AgCuAl2Te4 [I-42m]; DFT-PBEsol (remark: doubtful); static dielectric constant 12
orthorhombic KHg2InSe4 [I222], +4.5% [100]/[010] shear strain; DFT (r2SCAN); average nearest-neighbor distance 2.626 Å; shortest Se–X distance (X in the first shell) 2.470 Å; distance from selenium to the furthest atom in its first coordination sphere 2.616 Å
tetragonal Cu4Sn [I4/m]; optB86b-vdW; electronic DOS in a window of about ±0.4 eV centered on the Fermi energy 0.267 states/eV per atom
rhombohedral NaScTi2O6 [R3]; DFT-PBEsol (remark: doubtful); electron effective mass 1.63 m_e
tetragonal AgIn2BiS2 [I-4m2]; hybrid DFT (HSE06) (remark: doubtful: it includes the strain energy of another functional's geometry); formation energy from the elements -0.3 eV/atom
trigonal HfSnS4 [P3m1], under biaxial strain of -0.75% in the (0001) plane; PBE0-1/3; calculated band gap Eg 3.1 eV
Ga2AlBP4 [Amm2]; DFT-PBEsol; volume 18 Å³/atom
orthorhombic ScAlGe [Cmcm]; rSCAN; volume 18 Å³/atom
rhombohedral MnRu2Sn [R-3m], constrained to the MnRu2Ga lattice; PBEsol+DMFT; largest screened d-shell local moment in the paramagnetic phase 3.125 Bohr magnetons; max. d-shell μ_inst 3.375 Bohr magnetons
rhombohedral Sr2AsCl [R-3m]; DD-PBE0; calculated band gap Eg 2.4 eV
Rb2NaKH4 [Cmmm]; BEEF-vdW (remark: doubtful); orientationally averaged effective hole mass (harmonic average) 2.230 m_e
tetragonal MnBeZn2O4 [I-42m], uniaxially strained by -1.6% along [110]; PET-OMat-S (machine-learned potential) (remark: without LO-TO splitting); maximum zone-center phonon frequency (no LO-TO splitting) 652 1/cm